Simulation summary

crystal & space group & theory & ρ_calc [g/cm^3] & average nearest-neighbor distance [Å] & a-axis lattice constant [Å] & unit cell dimension c [Å] & mean bond length between the Pt site and its 12 nearest neighbours [Å] \\
\hline
Pt3Nb & P63/mmc & r²SCAN & 17.99 & 2.759 & 5.567 & 4.665 & 2.810 \\